compound	space group	theory	conduction-band-edge exchange splitting ΔE_ex (G₀W₀/HSE06 + SOC) [eV]	E_g (HSE06+G0W0+SOC) [eV]	energy of the lowest unoccupied d state above the CBM (G0W0 on HSE06, with SOC) [eV]
copper sesquioxide	R-3c	spin-polarised G₀W₀@HSE06 (with PBEsol+U's spin-orbit coupling added)	0.00	2.26	0.00
CuO4Y2	Cmce	spin-polarised G₀W₀@HSE06 (with r2SCAN+U's spin-orbit coupling added)	0.00	3.74	0.00